Calculated properties

| Crystal | Space group | Case | Functional | Remark | Result |
|---|---|---|---|---|---|
| Ga4Al2N4SbP | Cm | - | r2SCAN+SOC | - | density of states within about 0.4 eV of the Fermi level 0.071 states/eV per atom |
| Nb2V3Al | R-3m | - | r2SCAN | - | density of states within about 0.4 eV of the Fermi level 1.050 states/eV per atom |
| ordered V$_2$Se$_{0.25}$S$_{0.75}$ | I4mm, #107 | - | rVV10 | - | density of states within about 0.4 eV of the Fermi level 0.812 states/eV per atom; shear modulus (Hill average) 47.34 GPa; Young's modulus (Hill average) 118.8 GPa; highest zone-centre vibration of the computed cell 362.6 cm⁻¹; energy of mixing from V2S and V2Se in the P4/nmm structure -0.745 meV/atom; Poisson's ratio (Hill average) 0.255 |
| PtCo$_2$ | P-3m1, #164 | - | r2SCAN | - | density of states within about 0.4 eV of the Fermi level 0.859 states/eV per atom; spin polarisation near the Fermi level -65.56 %; largest spin moment on one atom 2.021 μB |
| Al$_3$AgNiPt | P4mm, #99 | - | PBEsol | - | density of states within about 0.4 eV of the Fermi level 0.319 states/eV per atom |
| IrSi | Pnma, #62 | lattice fixed to that of NiSi | MS-B86bl | - | density of states within about 0.4 eV of the Fermi level 0.448 states/eV per atom |
| Mn$_4$Pd$_3$Pt | I4/mmm, #139 | - | LDA | - | density of states within about 0.4 eV of the Fermi level 0.532 states/eV per atom; largest spin moment on one atom 3.624 μB |
| α-AlTi$_3$C$_2$ | - | - | HSE06 | - | density of states within about 0.4 eV of the Fermi level 0.231 states/eV per atom |
| Co$_4$Ca$_2$B$_4$ON | Cmmm, #65 | - | HSE06 | - | density of states within about 0.4 eV of the Fermi level 0.253 states/eV per atom |
| SrPdAs | I41md | - | rSCAN | - | density of states within about 0.4 eV of the Fermi level 0.425 states/eV per atom |
| HgZn$_2$AgMg$_2$ | C2/m, #12 | - | BEEF-vdW | - | density of states within about 0.4 eV of the Fermi level 0.306 states/eV per atom |
| AgPt$_4$Pd$_4$ | I4/mmm, #139 | - | r2SCAN | - | density of states within about 0.4 eV of the Fermi level 1.352 states/eV per atom; highest zone-centre vibration of the computed cell 189.5 cm⁻¹; energy of mixing from Pt8Ag and Pd8Ag in the I4/mmm structure -23.71 meV/atom |
| NbSe$_2$ | R-3m, #166 | - | rev-vdW-DF2 | - | density of states within about 0.4 eV of the Fermi level 0.549 states/eV per atom |
| Sc$_4$YLa$_3$Sb$_4$ | I4mm, #107 | strained +3.6% in shear between [001] and [100] | r2SCAN | - | density of states within about 0.4 eV of the Fermi level 0.974 states/eV per atom; energy relative to the unstrained cell 3.757 meV/atom; shear stress 1.180 GPa |
| LaSc3S4 | Pm-3m | - | HSE06 | - | density of states within about 0.4 eV of the Fermi level 0.479 states/eV per atom; shear modulus (Hill average) 43.44 GPa; Young's modulus (Hill average) 113.6 GPa; highest zone-centre vibration of the computed cell 387.1 cm⁻¹; energy of mixing from ScS and LaS in the Fm-3m structure 166.2 meV/atom; Poisson's ratio (Hill average) 0.307 |
| Al$_5$Ti | P6$_3$22, #182 | - | AM05 | - | density of states within about 0.4 eV of the Fermi level 0.751 states/eV per atom; largest spin moment on one atom 0.000 μB |
| In$_5$Mg$_3$Pt$_4$ | P-43m, #215 | - | HSE06 | doubtful | density of states within about 0.4 eV of the Fermi level 0.379 states/eV per atom; energy of mixing from PtIn2 and PtMg2 in the Fm-3m structure -24.41 meV/atom |
| AlCuPt$_2$ | P4/mbm, #127 | lattice fixed to that of Pt$_2$PdAl | LDA | - | density of states within about 0.4 eV of the Fermi level 0.394 states/eV per atom |
| ordered Ag$_2$Sn$_{0.5}$Ge$_{0.5}$ | P1, #1 | - | PBEsol | - | density of states within about 0.4 eV of the Fermi level 0.332 states/eV per atom; highest zone-centre vibration of the computed cell 147.1 cm⁻¹; energy of mixing from Ag2Sn and Ag2Ge in the C2/m structure -1.553 meV/atom |
| Nb$_3$Ge$_2$Sn | P3m1, #156 | - | HLE17 | - | density of states within about 0.4 eV of the Fermi level 0.956 states/eV per atom |
| Al$_3$Au$_5$AgZr$_3$ | Imm2, #44 | - | PBEsol | - | density of states within about 0.4 eV of the Fermi level 0.356 states/eV per atom; shear modulus (Hill average) 24.09 GPa; Young's modulus (Hill average) 68.49 GPa; Poisson's ratio (Hill average) 0.422; longitudinal speed of sound in a polycrystal 3.968 km/s; transverse speed of sound in a polycrystal 1.460 km/s |
| PdV$_4$ | Fmmm, #69 | - | rev-vdW-DF2 | - | density of states within about 0.4 eV of the Fermi level 1.353 states/eV per atom |
| Ruddlesden-Popper Sr3Fe2O6 | I4/mmm | - | optB86b-vdW | not the ground state | density of states within about 0.4 eV of the Fermi level 0.447 states/eV per atom; spin polarisation near the Fermi level -68.23 %; largest spin moment on one atom 3.392 μB |
| V2MnIr2Ru | I4mm | - | r2SCAN | doubtful: it relaxed to a cell whose proportions differ from the given one's by over 8% | density of states within about 0.4 eV of the Fermi level 0.785 states/eV per atom; spin polarisation near the Fermi level 58.67 %; shear modulus (Hill average) 79.61 GPa; Young's modulus (Hill average) 214.9 GPa; highest zone-centre vibration of the computed cell 301.1 cm⁻¹; largest spin moment on one atom 3.965 μB |
| In5GaP5Bi | Pmm2 | - | HSE06 | - | density of states within about 0.4 eV of the Fermi level 0.046 states/eV per atom |
| WCo$_2$Si$_2$ | Fmmm, #69 | - | r2SCAN | - | density of states within about 0.4 eV of the Fermi level 0.648 states/eV per atom |
| LaCaBa$_{10}$ | I4/mmm, #139 | +2% (100) biaxial strain | HSE06 | - | density of states within about 0.4 eV of the Fermi level 1.301 states/eV per atom; energy relative to the unstrained cell 2.731 meV/atom; mean in-plane stress, positive in tension 0.336 GPa |
| TiTe2 | Cm | - | LDA | - | density of states within about 0.4 eV of the Fermi level 0.793 states/eV per atom |
| Ga$_2$AlPdSr$_2$ | P-6m2, #187 | - | HSE06 | - | density of states within about 0.4 eV of the Fermi level 0.516 states/eV per atom; highest zone-centre vibration of the computed cell 286.0 cm⁻¹; energy of mixing from Sr2PdGa3 and Sr2PdAl3 in the P-6m2 structure -1.910 meV/atom |
| Al$_2$In$_4$N$_5$Sb | P3m1, #156 | - | mTASK | doubtful | density of states within about 0.4 eV of the Fermi level 0.109 states/eV per atom |
| NiHfGe | Pnma, #62 | lattice fixed to that of TiNiGe | vdW-DF3-opt2 | - | density of states within about 0.4 eV of the Fermi level 0.355 states/eV per atom |
| Rh3ZnGa2 | P4/mmm | - | BEEF-vdW | - | density of states within about 0.4 eV of the Fermi level 0.260 states/eV per atom |